formula & symmetry & case & functional & remark & hole mass (harmonic mean over directions) [m_e] \\
\hline
tetragonal CsKNa2Mg4Bi4 & No. 107 & - & mBJ & - & 0.515 \\
triclinic C8H6O4S2W & No. 2 & at 2 GPa & rev-vdW-DF2 & - & 3.363 \\
monoclinic SnSiSSe3 & No. 11 & - & r2SCAN+D3(BJ) & doubtful & 0.454 \\
Ca2CdZnSe4 & I-42m & - & vdW-DF2 & - & 2.028 \\